Simulation summary

Task: estimate the r2SCAN+rVV10 result for a gain peak (mostly the bend of OH bonded to Al and Si) in the infrared difference spectrum (after less before, reacting groups only, field normal to the surface, 20 cm-1 line width) of the step Al-O-H* + Hf(NMe2)4 → Al-O-Hf(NMe2)3* + HNMe2 (earlier: AlMe3 monomer binds at O-H and loses Me as CH4, then H2O replaces the grafted group's Me with OH, releasing CH4 (twice)) on (101) surface of α-cristobalite SiO₂ with 4.9 Q³ silanols/nm² (computational cell 1.6 nm² in area) (remark: not checked against measurements; the product may have lower forms).
Answer: increase in infrared intensity per cell (equivalent single line of the same height) 46 km/mol

Task: estimate the r2SCAN result for La-doped polar orthorhombic Hf₀.₂₅Zr₀.₇₅O₂ (Pca2₁) with La on 12.5% of cation sites and charge-compensating vacancies on 3.12% of O sites (zero external stress, random alloy modelled by one Zr₂₁Hf₇La₄O₆₂ SQS) (remark: not checked against measurements; the polar phase is strongly distorted).
Answer: arithmetic mean of the Voigt and Reuss bulk moduli 181 GPa and shear modulus G (VRH) 80 GPa

Task: estimate the LAK on r2SCAN geometries result for an In atom (bonded to 5 O at 2.06 to 2.32 Å) (the lower in coupling of 2 such) in a-InGaZnO (In:Ga:Zn = 3:2:1) (quenched, defect-free, sample ID 7) (remark: such values missed their lab check, which had only other elements; a learned potential made the glass).
Answer: QCC C_Q for In-115 -342 MHz

Q: What does harmonic transition-state theory on r2SCAN+rVV10//rev-vdW-DF2 give for (CH₃)₂NNH₂* → CH₃N(CH₂)NH₂* + H* on Ru(0001) at a MeCp precoverage of 1.9 nm⁻² (slab area 1.59 × 10⁻¹⁴ cm² per cell) (remark: the same calculation in rev-vdW-DF2 missed its lab check on clean surfaces' barriers; any barrier to entering the layer is left out; may be too fast, as any rise to the separated fragments isn't counted)?
A: The log₁₀ of the reaction probability per gas-surface collision at 300 °C, without blocking by the layer is 0.0.

Q: What does optB88-vdW//rev-vdW-DF2 give for the reaction CoCp(CO)2* → Co(CO)2* + (Cp)* on Si-terminated CoSi2(111) precovered with 2.0 (Cp) per nm² (slab area 1.49 × 10⁻¹⁴ cm² per cell) (remark: the same calculation in rev-vdW-DF2 missed its lab check on clean surfaces' barriers; the layer rearranges into a higher form than its reference, and a lower one may exist; the search may have missed a lower arrangement of the layer; DFT didn't follow the whole path; the clean surface's value is doubtful)?
A: The transition-state destabilization relative to the clean surface, both energies referenced to the gas (positive = less stable) is 0.30 eV.

Q: What does r2SCAN on HSE06 geometries give for the As-O pair (AsGa–OAs) in zinc-blende AsGa (charge 0, spin 1/2, about C3v symmetry, nucleus: O with 3 Ga at 1.98 Å, part of the defect, 3.11 Å from the atom with the most spin) (remark: this charge is never the stable one; the cell is far too small for this state; in a test radical the isotropic part was over 25% off the all-electron value)?
A: The a_iso(¹⁷O) is -160 MHz and the axial component of the ¹⁷O hyperfine tensor, (A∥ − A_iso)/2 is -1.68 MHz.

Task: estimate the optB86b-vdW on r2SCAN geometries result for interstitial Rh (Rhᵢ) in orthorhombic IrSi (#62) (remark: not checked against measurements; it pushes an atom of Ir off its site).
Answer: E_sol(Rh) vs. bulk Rh 1.61 eV

Task: estimate the r2SCAN on HSE06 geometries result for Hf on Zr's site next to N on O's site in monoclinic ZrO2 (P21/c) (charge 0, spin 1/2, on the O site with 3 Zr at a mean 2.09 Å, about C1 symmetry, nucleus: O with 1 Hf at 2.04 Å and 2 Zr at 2.08 to 2.16 Å, 2.82 Å from the atom with the most spin) (remark: this charge is never the stable one; in a test radical the isotropic part was over 25% off the all-electron value).
Answer: a_iso(¹⁷O) -10.6 MHz and axial component of the ¹⁷O hyperfine tensor, (A∥ − A_iso)/2 -5.77 MHz

Q: What does PBEsol on r2SCAN geometries give for an extra Ni atom in amorphous ZnSnO3 (mean over cells' lowest sites) (remark: not checked against measurements; a learned potential made the glass; charge or spin leaves the guest in some cells; this method may prefer other sites; inside a band)?
A: The (3+/2+) thermodynamic transition level above the valence band edge is -0.02 eV.

Task: estimate the r2SCAN result for the Ca-N pair (CaHf–NO) in m-HfO₂ (charge +3, at a 3-fold site of O, C1 symmetry, local vibrational mode: the highest of 2) (remark: its lab check passed, but had no case like this; the structure may be metastable in r2SCAN).
Answer: isotopic shift in harmonic frequency on replacing the defect's ¹⁴N with ¹⁵N -22.1 cm⁻¹

Q: What does DD-r2SCAN give for Ta on Sn's site next to Zn on Sn's site in rutile SnO2 (P42/mnm) (in its lowest form at each charge) (remark: the supercell may bias an open shell's anisotropy; not checked against measurements)?
A: The lowest principal value of the defect elastic dipole, q = +1, Fermi energy at the valence-band maximum (expansion positive) is -0.1 eV, the second-largest principal value of the elastic dipole tensor Pij at q = +1 with the Fermi level at the valence band edge (positive sign for expansion) is 0.5 eV and the largest principal elastic dipole component, q = +1, Fermi level referenced to and set at the VBM (positive sign for lattice dilation) is 3.7 eV.

Q: What does LAK on r2SCAN geometries give for substitutionally Sb-doped Zn₂SnO₄ (P₄₁₂₂) (12.5% of Zn sites, 3.1×10²¹ cm⁻³) (periodic neutral impurity centers of point group 2, first coordination shell of 4 O, pristine r2SCAN lattice vectors, non-SOC calculation) (remark: not checked against measurements; its carriers are neither clearly free nor bound)?
A: The theoretical band center of the Sb s-derived in-gap state above the valence band edge is 1.18 eV, the theoretical Sb s gap-state band bottom, measured from the valence-band maximum is 0.47 eV, the theoretical Sb s gap-band top above the valence-band top is 1.60 eV, the filled fraction of the Sb s in-gap level is 100 % and the antimony share of the antimony s level in the band gap is 31 %.

Task: estimate the LAK on r2SCAN geometries result for an O atom (bonded to 1 In and 2 Ga; 3.99 Å from the defect) at interstitial H (charge +1; as a hydroxyl; nearest metals Ga at 2.4 Å, Ga at 2.4 Å, In at 2.8 Å, In at 2.9 Å and Ga at 3.0 Å) in amorphous indium gallium oxide with an atomic In:Ga ratio of 1:1 (remark: such values missed their lab check; a learned potential made the glass; includes a lasting rearrangement of the glass).
Answer: ¹⁷O quadrupolar coupling constant C_Q 4.50 MHz

Q: What does HISS give for B on Si's site with added H near the interface of SiO2 on Si(001) (model 2) (8.0 Å into the Si from interface 1) (remark: one site in one model; not checked against measurements)?
A: The energy gain on capture of a free H atom (positive if bound) without change of the charge state -1 is 0.89 eV, the energy required to remove H as a free atom with EF at the top of the Si valence band is 2.57 eV, the H binding energy with respect to the isolated atom, Fermi energy at the centre of the Si band gap (positive if binding is favourable) is 1.86 eV and the binding energy relative to an isolated H atom with the Fermi level at the Si conduction band minimum (positive = bound) is 1.16 eV.

Task: estimate the r2SCAN result for the Al-Zr pair (AlSc–ZrSc) in cubic O₃Sc₂ (#206) (charge state +1, on the Sc site with 6 O neighbors at 2.12 Å and the Sc site with 6 O neighbors at 2.08–2.16 Å).
Answer: Q_O (Bader, single atom at r = 0.8 Å from the defect centre) -1.44 e, Q_O (Bader, single atom at r = 2.4 Å from the defect centre) -1.46 e, O Bader charge averaged over 2 atoms located 2.5 Å from the center of the defect -1.38 e, Q_O (Bader, single atom at r = 2.6 Å from the defect centre) -1.46 e, Q_O (Bader, single atom at r = 2.8 Å from the defect centre) -1.45 e and Q_O (Bader, single atom at r = 2.9 Å from the defect centre) -1.38 e

Q: What does PBEsol give for Hf₀.₅Zr₀.₅O₂ + 3.12 at.% Sr + 3.12 at.% W (cation basis), orthorhombic Pbca, antipolar (zero external stress, random alloy modelled by one Hf₁₅Zr₁₅SrWO₆₄ SQS) (remark: not checked against measurements)?
A: The energy difference from the polar Pca2_1 phase, E − E(Pca2_1) is -15.2 meV per formula unit.

Task: estimate the HSE06 result for the Si-H pair (Si_In–Hᵢ) in ZB InP (+1 charge state, S = 1/2, near-C3v symmetry) (remark: this charge is never the stable one).
Answer: total spin population on the H atoms 0.15 electrons, total spin population on the In atoms 0.10 electrons, total spin population on the P atoms 0.51 electrons and total spin population on the Si atoms 0.25 electrons

Q: What does PBE0-D3(BJ) give for the gas-phase reaction Hf(OMe)3(SH) → Hf(OMe)3 + SH (remark: not checked against measurements)?
A: The reaction entropy change at 298 K, 1 bar is 155 J/(mol K).

Q: What does RPBE on rescaled r2SCAN geometries give for a freestanding 2.04-nm-diameter nanowire oriented along the [100] direction of cubic Ta (#229) (60 atoms per unit cell) (remark: this method missed its lab check on elements' work functions)?
A: The work function is 3.98 eV.

Task: estimate the optB88-vdW//rev-vdW-DF2 result for the reaction Mo((CH3)3CN)2(N(CH3)2)* → Mo((CH3)3CN)2* + N(CH3)2* on Mo/Si-terminated tetragonal MoSi2(110) (remark: this method puts whole depositions too far uphill).
Answer: reaction energy with each species adsorbed separately -0.10 eV

Task: estimate the r2SCAN ΔSCF on r2SCAN+rVV10 geometries result for a surface O atom (bonded to H and Zn, and to Sn of the adsorbate; 0.7 Å above the adsorbate-free surface's top heavy atom) beside the adsorbed product of the step O-Sn(OMe)3* + H2O → O-Sn(OH)(OMe)2* + MeOH (earlier: Sn(OMe)4 monomer binds at O-H and loses OMe as MeOH) on (0001)-oriented wurtzite-phase ZnO, surface-hydroxylated to 5.6 bridging OH groups/nm² (adsorbed at a surface density of 0.92 × 10¹⁴ per cm²) (remark: its lab check passed, but had no case like this; the slab has an unscreened polarization field; the product may have lower forms).
Answer: final-state relaxation term in BE(O 1s) − BE(substrate O 1s) 1.11 eV

Q: What does r2SCAN on r2SCAN+rVV10 geometries give for a surface Si atom (bonded to 3 Si, and to Si of the adsorbate; 1.1 Å below the adsorbate-free surface's top heavy atom) beside reacted SiCl4 (split into Cl3Si (on Si) and Cl (on Si)) on (2×2) adatom and rest-atom reconstruction of bare Si(111) (adsorbed at a surface density of 0.65 × 10¹⁴ per cm²) (remark: the real surface's full reconstruction is left out; other products may be lower)?
A: The Q_Bader of Si (ground state) is 0.29 e and the q_Bader(Si) with the core hole (hole charge included) is -1.53 e.

Q: What does r2SCAN-D4/SMD//B3LYP-D4 give for the aqueous cleavage of the Si-N bond of Si(OSi(OH)3)(OH)2-NHSiH3 (a cluster model of nitride with silica on it) by HF with H3PO4 (associative mechanism, 3 additional explicit waters, preformed etchant complex at 1 mol/L) (remark: this method missed its lab check; ωB97M-V's Si-N barriers are far below those from measured etch rates)?
A: The overall free-energy barrier ΔG‡ (25 °C, largest climb from the reactants or any earlier minimum) is 13.1 kJ/mol and the log10(k_Eyring/s⁻¹) per bond at 25 °C with 1 mol/L pre-associated etchant is 10.5.

Q: What does PBEsol give for Co-doped wurtzite ZnO with Co on 8.33% of cation sites (zero external stress, random alloy modelled by one Zn₄₄Co₄O₄₈ SQS) (remark: not checked against measurements)?
A: The a-axis lattice parameter is 3.227 Å and the lattice constant c is 5.213 Å.